Calculated properties

DFT (r2SCAN) run on interstitial O close to the interface of Al2O3 on the Ga-terminated (001) surface of GaAs, 2.4 Å into the GaAs from interface 2, the lower cation-terminated (001) face of GaAs against Al2O3, bonded to 1 As + 1 Ga at charge 0, bonded to 4 Ga at charge -2 (remark: one site in one model; shallow levels aren't counted) finished: stable charge across the gap of GaAs = 0.00 e